Calculated properties

With TASK, we obtain for trigonal ordered Ge0.5Si0.5N [No. 156] a computed difference between the minimum direct gap and the fundamental gap with the TASK functional of 1.24 eV. Calculations on trigonal WAs2Te2 [No. 156] with TASK yield a computed difference between the minimum direct gap and the fundamental gap with the TASK functional of 0.00 eV.